bare TiN(100), MoO2Cl2 adsorbed on a full inhibitor layer of hexafluoroacetylacetone (enol) (bound by Hhfac → C5HO2F6* + ½ H2; 2.8 per nm²), less one molecule per cell,, 1.78 nm² cell | rev-vdW-DF2//r²SCAN+rVV10 (remark: not checked against measurements; its electronic state is in doubt) | molecular adsorption energy (negative if bound): -2.25 eV
bare Cu(111), reaction CoCp(CO)2 → C7H4CoO2* + H* (by C-H scission; CoCp(CO)2 = dicarbonyl(cyclopentadienyl)cobalt), 0.88 nm² cell, gas at 10 Pa | transition-state theory on rev-vdW-DF2//r²SCAN+rVV10 (remark: this method missed its lab check on sticking probabilities; a structure isn't fully relaxed) | Arrhenius parameter Ea for the rate constant from the adsorbed state at 250 °C: 1.16 eV | log10(k/s⁻¹) from the adsorbed state at 250 °C: 2.1
a-HfO2 with 6.7 F/nm², reaction Ru(tmm)(CO)3 → Ru(tmm)(CO)2* + CO (Ru(tmm)(CO)3 = tricarbonyl(trimethylenemethane)ruthenium) at a full inhibitor layer of aniline (bound by aniline → aniline*; 3.3 per nm²), 1.19 nm² cell | rev-vdW-DF2//r²SCAN+rVV10 (remark: not checked against measurements; one patch of a glass that a learned potential made; the slab has a lower form) | reaction energy from the separated reactants to the adsorbed products: 1.56 eV | overall reaction energy, separated reactants to separated products: 1.69 eV
bare W(110), tetrakis(dimethylamido)hafnium adsorbed on a full inhibitor layer of CF3C2H4SH (bound by CF3C2H4SH → C3H4SF3* + ½ H2; 6.1 per nm²), 1.48 nm² cell | rev-vdW-DF2//r²SCAN+rVV10 (remark: not checked against measurements) | molecular adsorption energy (negative if bound): -0.51 eV
amorphous SiO2 with 4.1 OH/nm², reaction C7H5O2* + H* → PhCOOH at a full inhibitor layer of benzoic acid (bound by PhCOOH + OH* → C7H5O2* + H2O; 3.4 per nm²), 1.45 nm² cell | transition-state theory on ωB97M-V//r²SCAN+rVV10 (remark: r2SCAN+rVV10 missed its lab check on layers' densities and losses; an unconfirmed saddle; one patch of a glass that a learned potential made; the loss may only thin the layer; the slab has a lower form; with estimated vibrations) | log10 of the net rate per site in s⁻¹ at 150 °C, ignoring competing reactions: -2.0 | log10 of the net rate per site in s⁻¹ at 250 °C, ignoring competing reactions: 2.0 | log10 of the net rate per site in s⁻¹ at 350 °C, ignoring competing reactions: 4.6 | log10 of the net rate per site in s⁻¹ at 450 °C, ignoring competing reactions: 6.5
bare buckled-dimer Ge(100)-p(2×2) vs a-SiO2 (4.1 OH/nm²), initial uptake of Ge2H6 with no inhibitor, precursor at 10 Pa | transition-state theory on rev-vdW-DF2//r²SCAN+rVV10 (no better than guessing on published processes) (remark: this method missed its lab check on sticking probabilities; first steps on ideal surfaces, not a film's selectivity; one patch of a glass that a learned potential made; the slab has a lower form; this approach missed its lab check on selectivity; uptake on bare Ge is rough) | base-10 logarithm of the relative uptake rate on bare germanium versus SiO2 at 400 °C: 7.8
non-crystalline Al2O3 with 7.2 OH nm⁻², on which O-H* + MoOF4 → O-MoOF3* + HF has taken place, reaction MoOF3* + H2 → MoHOF2* + HF, 1.11 nm² cell | HSE06-D3(BJ)//r²SCAN+rVV10 (remark: not checked against measurements; a lower path may exist; one patch of a glass that a learned potential made; the slab has a lower form) | transition-state energy relative to the adsorbed state: 1.32 eV | transition-state energy relative to the separated reactants: 1.20 eV
β-Si3N4(0001) with 6.0 OH and 6.0 NH per nm², carrying the product of O-H* + Mo(MeCp)(CO)2(NO) → O-Mo(CO)2(NO)* + MeCpH, reaction Mo(CO)2(NO)* + H2 → Mo(CO)(NO)(H2)* + CO, 1.50 nm² cell, gas at 10 Pa | transition-state theory on HSE06-D3(BJ)//r²SCAN+rVV10 (remark: not checked against measurements; the precursor's own reaction is doubtful; the slab has a lower form) | log10[k_des(product) (s⁻¹)] at 250 °C: 12.9
bare Ru(0001), reaction RuO4 → RuO3* + O* at a full inhibitor layer of benzenethiol (bound by PhSH → C6H5S* + ½ H2; 1.9 per nm²), less one molecule per cell,, 1.57 nm² cell, gas at 10 Pa | transition-state theory on r²SCAN+rVV10 (remark: not checked against measurements; from a constrained structure, not a true saddle; with estimated vibrations) | log10 of the net rate per site in s⁻¹ at 150 °C, ignoring competing reactions: 4.3 | log10 of the net rate per site in s⁻¹ at 250 °C, ignoring competing reactions: 4.3 | log10 of the net rate per site in s⁻¹ at 350 °C, ignoring competing reactions: 4.2
Mo(110) (clean surface), reaction [C4H7O]* + MoCl5 → Cl* + [C4H7O]MoCl4* at a full inhibitor layer of butanal (bound by butanal → C4H7O* + ½ H2; 5.9 per nm²), less one molecule per cell,, 1.54 nm² cell, gas at 10 Pa | transition-state theory on rev-vdW-DF2//r²SCAN+rVV10 (remark: not checked against measurements; each molecule is taken to wait as the bound ion; from a constrained structure, not a true saddle; the adsorbed precursor is ionized, so this holds only at about one per cell; the rate leaves out the wait in a deeper state, so may be far too fast; the top may be a constrained point on the way into the layer; with estimated vibrations) | log10(k/s⁻¹) from the adsorbed state at 400 °C: 7.8